{"formula": "hydroxylated monoclinic HfO2(-111), with 2.3 terminal OH and 2.3 bridging OH per nm²", "case": "reaction O-H* + MoCl5 → O-MoCl4* + HCl (with that O pulled off the surface), 1.31 nm² cell", "xc": "r2SCAN+rVV10", "remark": "not checked against measurements; other bonds change too", "ΔE, separated reactants → adsorbed products [eV]": -3.39, "reaction energy including product desorption, relative to the separated reactants [eV]": -2.90, "energy cost of desorbing the volatile by-product [eV]": 0.48}
{"formula": "non-crystalline SiO2 with 4.1 surface OH groups per square nanometer", "case": "reaction [C6H5O]* + MoCl5 → Cl* + [C6H5O]MoCl4 at a full inhibitor layer of phenol (bound by phenol + OH* → C6H5O* + H2O; 4.1 per nm²), less one molecule per cell,, 1.45 nm² supercell", "xc": "HSE06-D3(BJ)//r2SCAN+rVV10", "remark": "not checked against measurements; one patch of a glass that a learned potential made; the slab has a lower form", "ΔE, separated reactants → adsorbed products [eV]": -0.64, "reaction energy including product desorption, relative to the separated reactants [eV]": 0.46}
{"formula": "TiN (100), bare", "case": "reaction [C4H9S]* + SiH3(NSi2H6) → NSi2H6* + [C4H9S]SiH3 at a full inhibitor layer of butanethiol (bound by BuSH → C4H9S* + ½ H2; 5.6 per nm²), less one molecule per cell,, 1.78 nm² supercell", "xc": "r2SCAN+rVV10", "remark": "not checked against measurements; other bonds change too; the reference layer relaxed to a lower form", "reaction energy including product desorption, relative to the separated reactants [eV]": 0.96}